DFT results

[RPBE] diffusion of the Si self-interstitial along the coincidence interface of tetragonal WSi2(110) with Ta-terminated WC-type TaN(0001), matched at 4:9 surface cells, rotated by 0.2°, TaN strained by 3.1% and 2.3% (remark: the same calculation in r2SCAN missed its lab check; an idealized interface): migration barrier in the easiest direction minus the bulk's, plus the segregation energy = -2.13 eV
[DFT-PBEsol] diffusion of the Si vacancy along the coincidence interface of tetragonal WSi2(110) with Si-terminated 3C-SiC(111), matched at 4:9 surface cells, rotated by 0.2°, SiC strained by -1.7% and -2.5% (remark: the same calculation in r2SCAN missed its lab check; an idealized interface): migration barrier in the easiest direction minus the bulk's, plus the segregation energy = 0.21 eV
[DFT-PBEsol] diffusion of the Ir self-interstitial along the coincidence interface of IrAl(110) with Ta-terminated WC-type TaN(0001), matched at 9:16 surface cells, rotated by 5.9°, TaN strained by -0.4% and -4.2% (remark: the same calculation in r2SCAN missed its lab check; an idealized interface; a path might leave an antisite behind; may depend on the cell's width): migration barrier in the easiest direction minus the bulk's, plus the segregation energy = -2.33 eV